[PBEsol on HSE06 geometries] AlN (aluminum nitride), S-Zr pair (S_N–Zr_Al), charge +1, spin 1/2, about Cs symmetry, nucleus: Al with 4 N at 1.86 to 1.90 Å, 3.23 Å from the atom with the most spin, mean of 2 alike: N↑ − N↓ in the atom's Voronoi cell = 0.007 electrons
[r2SCAN on HSE06 geometries] monoclinic ZrO2 [P21/c], N on O's site next to Nb on Zr's site, charge +1, spin 1/2, on the O site with 3 Zr at a mean 2.09 Å, about C1 symmetry, nucleus: Zr with 6 O at 2.06 to 2.25 Å and 1 N at 2.19 Å, 2.19 Å from the atom with the most spin (remark: this charge is never the stable one): N↑ − N↓ in the atom's Voronoi cell = -0.001 electrons
[r2SCAN on HSE06 geometries] o-hafnia [Pca2_1], Ti on the Hf site, charge -1, spin 1/2, about C1 symmetry, nucleus: Ti with 7 O at 2.03 to 2.39 Å, part of the defect and with the most spin (remark: the electron may be partly the host's own): N↑ − N↓ in the atom's Voronoi cell = 0.894 electrons
[r2SCAN on HSE06 geometries] zinc-blende GaAs [F-43m], Mg on Ga's site next to a vacancy of As, charge +1, spin 1/2, about C3v symmetry, nucleus: Ga with 4 As at 2.47 to 2.49 Å, 3.82 Å from the atom with the most spin, mean of 3 alike (remark: this charge is never the stable one; not fully relaxed): N↑ − N↓ in the atom's Voronoi cell = 0.006 electrons
[DD-PBE0 on HSE06 geometries] Si (silicon), Zn-Co pair (Zn_Si–Co_i), charge -1, spin 1, about C3v symmetry, nucleus: Si with 4 Si at 2.34 to 2.39 Å and 1 Co at 2.48 Å, 2.48 Å from the atom with the most spin, mean of 3 alike: N↑ − N↓ in the atom's Voronoi cell = 0.013 electrons
[DD-PBE0 on HSE06 geometries] HfSiO4 [I41/amd], La on Hf's site next to a vacancy of O, charge -2, spin 1/2, about Cs symmetry, nucleus: Si with 3 O at 1.70 to 1.72 Å, 2.99 Å from the atom with the most spin: N↑ − N↓ in the atom's Voronoi cell = 0.136 electrons
[DD-PBE0 on HSE06 geometries] hexagonal La2O3 [P-3m1], Y on La's site next to interstitial O, charge -1, spin 1/2, about Cs symmetry, nucleus: La with 8 O at 2.37 to 3.21 Å, 2.39 Å from the atom with the most spin, mean of 2 alike (remark: this charge is never the stable one): N↑ − N↓ in the atom's Voronoi cell = -0.008 electrons
[HSE06] cubic yttria [Ia-3], F-vacancy pair (F_O–V_O), charge 0, spin 1/2, about C1 symmetry, nucleus: Y with 5 O at 2.21 to 2.36 Å, 3.88 Å from the atom with the most spin: N↑ − N↓ in the atom's Voronoi cell = 0.041 electrons, net s-electron spin within the atom's projector augmented-wave sphere = -0.002 electrons, PAW-sphere p spin population of the atom = 0.009 electrons, integrated d spin density inside the atomic PAW sphere = 0.008 electrons, f-orbital spin population in the atom's PAW sphere = 0.002 electrons
[PBEsol on HSE06 geometries] HfZrO4 [Pc], W on Hf's site next to a vacancy of Hf, polar orthorhombic phase, Hf and Zr in alternate (001) planes, charge -3, spin 1/2, about C1 symmetry, nucleus: Hf with 7 O at 2.07 to 2.21 Å, 3.75 Å from the atom with the most spin: N↑ − N↓ in the atom's Voronoi cell = 0.003 electrons
[r2SCAN on HSE06 geometries] C (carbon) [Fd-3m], substitutional Co dopant, charge 0, spin 1/2, about C2v symmetry, nucleus: C with 3 C at 1.51 to 1.52 Å and 1 Co at 1.75 Å, 1.75 Å from the atom with the most spin, mean of 2 alike: N↑ − N↓ in the atom's Voronoi cell = -0.008 electrons
[HSE06] diamond-cubic Ge [Fd-3m], Ag on Ge's site, at the measured lattice, charge -2, spin 1/2, about Cs symmetry, nucleus: Ag with 4 Ge at 2.43 to 2.48 Å, part of the defect, 2.48 Å from the atom with the most spin (remark: probably depends on the cell's size; sensitive to the k-mesh): N↑ − N↓ in the atom's Voronoi cell = 0.141 electrons, net s-electron spin within the atom's projector augmented-wave sphere = -0.001 electrons, PAW-sphere p spin population of the atom = 0.021 electrons, integrated d spin density inside the atomic PAW sphere = 0.042 electrons
[DD-PBE0 on HSE06 geometries] β-silicon nitride, Hg on the Si site, charge -1, spin 1/2, about Cs symmetry, nucleus: Si with 4 N at 1.68 to 1.74 Å, 1.68 Å from the atom with the most spin: N↑ − N↓ in the atom's Voronoi cell = -0.001 electrons
[PBEsol on HSE06 geometries] alpha-Al2O3 [R-3c], Cl on O's site next to Si on Al's site, charge +1, spin 1/2, about C1 symmetry, nucleus: Si with 3 O at 1.68 to 1.73 Å and 1 Cl at 2.38 Å, part of the defect and with the most spin (remark: this charge is never the stable one): N↑ − N↓ in the atom's Voronoi cell = 0.479 electrons
[DD-PBE0 on HSE06 geometries] zinc blende Si0.5Ge0.5, W interstitial defect, an ordered alloy, charge +1, spin 1/2, about C3v symmetry, nucleus: Si with 4 Ge at 2.40 to 2.51 Å and 1 W at 2.44 Å, 2.44 Å from the atom with the most spin, mean of 3 alike (remark: sensitive to the k-mesh): N↑ − N↓ in the atom's Voronoi cell = 0.021 electrons
[r2SCAN on HSE06 geometries] 4H-SiC [P63mc], Sc on Si's site next to interstitial C, 4H polytype, charge 0, spin 1/2, on the quasi-cubic site of Si, about Cs symmetry, nucleus: C with 1 C at 1.29 Å, 2 Si at 1.86 Å and 1 Sc at 2.34 Å, with the most spin: N↑ − N↓ in the atom's Voronoi cell = 0.332 electrons
[r2SCAN on HSE06 geometries] GaP (gallium phosphide), Si-Te pair (Si_Ga–Te_P), charge +1, spin 1/2, about C3v symmetry, nucleus: P with 1 Si at 2.24 Å and 3 Ga at 2.37 to 2.39 Å, 2.24 Å from the atom with the most spin, mean of 3 alike (remark: this charge is never the stable one): N↑ − N↓ in the atom's Voronoi cell = 0.044 electrons